Calculated properties

## (CH3)3CNH2 on Cl-precovered Mo(110) (8.0 Cl/nm²), supercell area of 1.12 nm²
RPBE//rev-vdW-DF2 results
remark: the same calculation in rev-vdW-DF2 missed its lab check on clean surfaces; the layer rearranges into a higher form than its reference, and a lower one may exist
ΔE_ads (negative for stable adsorption): 1.02 eV
ΔE_ads relative to the clean surface (positive = weaker adsorption): 1.38 eV

## HCOOH on chd-precovered Ru(0001) (1.3 chd/nm²), 1.59 nm² cell, chd: 1,3-cyclohexadiene
r2SCAN+rVV10//rev-vdW-DF2 results
remark: the same calculation in rev-vdW-DF2 missed its lab check on clean surfaces; the search may have missed a lower arrangement of the layer
ΔE_ads (negative for stable adsorption): -0.95 eV